Experimentally, Li3N (P6/mmm) has a formation enthalpy of -164.93 kJ/mol (298 K, solution calorimetry).
Task: estimate the r²SCAN result for γ-Li3N.
Answer: ΔE_f -0.30 eV per atom

Task: estimate the HSE result for Hf2NbO6Br in Cmcm, No. 63.
Answer: calculated bandgap energy 1.84 eV

Task: estimate the r²SCAN result for Hf2Zr2Al3 in P6/mmm, No. 191.
Answer: theoretical density 7.61 g/cm^3, decomposition energy ΔE_d (compound minus competing phases) -11 meV per atom, cohesive energy E_c 5.47 eV per atom and total DOS at the Fermi energy 0.37 per eV per atom

Q: What does HSE give for IrVO4 in Cmcm, No. 63?
A: The calculated bandgap energy is 1.74 eV.

Measurements on Li2O (anti-CaF2 type, Fm-3m) find a formation enthalpy of -599.1 kJ/mol.
Q: What does GGA-PBE give for Li2O in P6_3mc, No. 186?
A: The ΔE_f is -1.73 eV per atom.

Q: What does HSE give for Na2Sr2NF3 in R-3m, No. 166?
A: The calculated smallest direct gap is 2.29 eV.

Q: What does GGA-PBE give for CeAsTe in Pnma, No. 62?
A: The theoretical density is 6.89 g/cm^3, the decomposition energy ΔE_d (compound minus competing phases) is 36 meV per atom, the cohesive energy E_c is 4.41 eV per atom and the total DOS at the Fermi energy is 1.75 per eV per atom.

Q: What does HSE give for Rb3BiO4 in P2/c, No. 13?
A: The calculated smallest direct gap is 2.47 eV.

Task: estimate the r2SCAN+rVV10 result for NaNdTe2 in I4_1/amd, No. 141.
Answer: volume per atom 32.8 Å³/atom

Q: What does r²SCAN give for Ba2B7O8N3 in C2, No. 5?
A: The theoretical density is 3.41 g/cm^3, the decomposition energy ΔE_d (compound minus competing phases) is 21 meV per atom and the cohesive energy E_c is 6.64 eV per atom.

Task: estimate the r2SCAN+U result for K5V10O4F17 in P1, No. 1.
Answer: ΔE_f -2.80 eV per atom

Task: estimate the r²SCAN result for Tm6AuSiN2 in Fm-3m, No. 225.
Answer: ΔE_f -1.21 eV per atom

Q: What does PET-MAD, harmonic (on a structure that the potential relaxed and DFT didn't) give for LiBaCa3C6N3 in R3m?
A: The frequency of the softest zone-centre optic mode with a machine-learning interatomic potential (negative when imaginary) is 89 cm⁻¹, the maximum phonon frequency at Γ from a machine-learned interatomic potential (no NAC) is 1877 cm⁻¹, the minimum phonon frequency over cell-doubling q-points with a machine-learned interatomic potential (negative values denote imaginary frequencies) is 60 cm⁻¹, the largest imaginary phonon frequency from a machine-learning potential (given as negative, 0 if none) is 0 cm⁻¹, the highest phonon wavenumber calculated with a machine-learning force field is 1943 cm⁻¹ and the average phonon frequency from a machine-learning interatomic potential is 474 cm⁻¹.

Task: estimate the r2SCAN+rVV10 result for Rb2AgVCl6 in C2/m, No. 12.
Answer: theoretical density 3.39 g/cm^3, decomposition energy ΔE_d (compound minus competing phases) 16 meV per atom and cohesive energy E_c 3.53 eV per atom

Q: What does r²SCAN give for Co9H in R-3m?
A: The volume per atom is 9.9 Å³/atom.

Task: estimate the r²SCAN result for Hf5Zr4C in P-3m1, No. 164 (NSP calculation).
Answer: volume per atom 21.1 Å³/atom